Computed values

formula & symmetry & theory & minimum first-shell distance around I [angstrom] & longest I–neighbour distance in the first coordination sphere [angstrom] \\
\hline
beta-platinous iodide & - & rev-vdW-DF2 & 2.620 & 2.657 \\
Ni2PI & Cm, No. 8 & DFT-PBE & 2.522 & 2.522 \\